DFT results

When Sc substituting for Ti in ZrTiSnS6 (P3m1) (1 in 4) is calculated with HSE06+D3(BJ) (remark: doubtful), the calculated widest gap near the Fermi level is 0.865 eV, the net spin moment of the cell is 0.500 μB and the largest spin moment on one atom is 0.072 μB.
We ran MACE-MPA-0+D3(BJ) (machine-learned potential) on ordered Sr$_{0.8}$Ca$_{0.2}$O (I4/m) and found that its bulk modulus is 93 GPa.
When a neutral Ge monovacancy (site 2 of 12) in Ge$_6$C (R3m) (42-atom supercell) is calculated with hybrid DFT (HSE06), the density of states within about 0.4 eV of the Fermi level is 0.153 states/eV per atom.
When Al$_3$Cu$_3$Ag (R3m) is calculated with PET-MAD-S 1.6 (machine-learned potential) (remark: without LO-TO splitting), the top optical phonon is 334 cm-1.
We ran MACE-MPA-0 (machine-learned potential) on GaZn$_3$Pd$_2$Ir$_4$Fe$_2$Ti$_4$ (Fmm2) and found that its transverse speed of sound in a polycrystal is 2.096 km/s and its elastic Debye temperature is 291.3 K.
We ran HSE12s on the (11$\bar{2}$0) surface of VNbLi$_2$Se$_4$ (P$\bar{6}$m2) (thickness t = 8.6 Å) (remark: doubtful) and found that its electron affinity is 4.46 eV.
When a Br atom occupying an I lattice site (site 1 of 2) in BiIn$_2$NaI$_6$ (R3) (16.7% Br doping) is calculated with hybrid DFT (HSE06), the calculated widest gap near the Fermi level is 2.652 eV and the calculated gap between filled and empty levels is 2.652 eV.
We ran hybrid DFT (HSE06) on Sc$_5$Te$_3$ (P6$_3$/mcm) and found that its elastic constant C33 is 157.4 GPa, its elastic constant C44 is 26.33 GPa and its Poisson's ratio (Hill average) is 0.304.